Crystal  Space group  System  Method  Remark  Surface energy [J/m²]
InSbTe2 (10-10) surface  R-3m, #166  6.4 Å slab  WC  doubtful: it includes the strain energy of another functional's geometry  0.41
ScSbO4 (0 0 1) surface  P21/c, #14  7.9 Å slab  LDA  doubtful: it includes the strain energy of another functional's geometry  1.66
rubidium rhodium hydride Rb3RhH6  Fm-3m, #225  (1 1 0) surface, 9.1 Å slab  PET-OMat-S+D3(BJ) (machine-learned potential)  -  0.45
intermetallic IrIn (0 1 0) surface  C2/m, #12  8.9 Å slab  PET-OMAD-S (machine-learned potential)  -  1.29
niobium ruthenium telluride Nb2RuTe4  C2/m, #12  (1 1 0) surface, 7.1 Å slab  r²SCAN  -  0.63
intermetallic MgYZn (10-10) surface  P-62m, #189  6.4 Å slab  r²SCAN  -  1.30
intermetallic Hf2ZrNi (1 0 0) surface  Pnma, #62  8.8 Å slab  PET-OMat-S (machine-learned potential)  -  1.74
lanthanum indium oxide LaInO3  P21/m, #11  (0 1 0) surface, 8.2 Å slab  HSE06  -  0.85
calcium rhodium cobalt phosphide CaRhCoP2  I-4m2, #119  (1 0 0) surface, 5.8 Å slab  PET-OMat-S (machine-learned potential)  -  1.10
intermetallic CaPtAl (1 0 0) surface  Pnma, #62  14.2 Å slab  r2SCAN+D3(BJ)-ATM+SOC  doubtful: it includes the strain energy of another functional's geometry  1.49
thallium indium iodide TlIn4I5  Immm, #71  (1 0 0) surface, 7.2 Å slab  HSE06  -  0.14
iridium palladium telluride IrPd2Te6  P-31m, #162  (10-10) surface, 18.5 Å slab  HISS  doubtful: it includes the strain energy of another functional's geometry  0.57
Ga2Al2NP3 (11-20) surface  P3m1, #156  9.2 Å slab  HSE12  doubtful: it includes the strain energy of another functional's geometry  0.38
Si2CSn (1 0 0) surface  Fmm2, #42  5.5 Å slab  r2SCAN+SOC  doubtful: it includes the strain energy of another functional's geometry  1.14
intermetallic Fe2Mo (10-10) surface  P63/mmc, #194  4.0 Å slab  r²SCAN  doubtful  2.61
Ti5Ru  P4/mmm  (110) surface, 4.3 Å film  r²SCAN  -  1.87
intermetallic Pd8AgZn2 (1 0 0) surface  C2/m, #12  19.6 Å slab  r²SCAN  -  1.69
rubidium lithium indium chloride RbLi2InCl6  R-3, #148  (11-20) surface, 9.6 Å slab  HSEsol+SOC  doubtful: it includes the strain energy of another functional's geometry  0.22
copper zinc arsenide CuZnAs  F-43m, #216  (1 1 0) surface, 10.1 Å slab  PBEsol  -  0.91
PtPb2  I4/mcm  (100) surface, 7.0 Å film  r²SCAN  -  0.30
L10 VPt (1 0 1) surface  -  15.4 Å slab  PBEsol  -  2.51
intermetallic Ca3Ag2Zn (1 1 0) surface  P4/mmm, #123  7.7 Å slab  MACE-MPA-0 (machine-learned potential)  -  0.55
CaLa2Zn  Immm  (001) surface, 6.1 Å film  N12  -  1.00
cesium bromide CsBr3  R-3m, #166  (11-20) surface, 16.0 Å slab  r2SCAN+D3(BJ)-ATM+SOC  doubtful: it includes the strain energy of another functional's geometry  0.14
TaSiP  P4/nmm  (100) surface, 10.2 Å film  HSE06  doubtful: it includes the strain energy of another functional's geometry  2.19
alpha-PbO2  Pbcn  (010) surface, 14.8 Å film  GAM  doubtful: it includes the strain energy of another functional's geometry  0.77
ordered Ga0.2Al0.8P0.2Sb0.8 (1 0 0) surface  Imm2, #44  4.3 Å slab  HSE06  -  0.50
intermetallic SrAgZn2In (1 0 0) surface  Imm2, #44  6.5 Å slab  HISS  doubtful: it includes the strain energy of another functional's geometry  0.75
Pb2CdS2Se (0 1 0) surface  P1, #1  8.4 Å slab  MACE-MPA-0 (machine-learned potential)  doubtful  0.19
AuAg  P-3m1  (10-11) surface, 9.6 Å film  PBEsol  -  1.11
intermetallic BaAuGa2 (11-20) surface  R-3m, #166  6.6 Å slab  PBEsol  -  0.72
InAl2C  P63/mmc  (10-10) surface, 5.4 Å film  HISS  doubtful: it includes the strain energy of another functional's geometry  0.98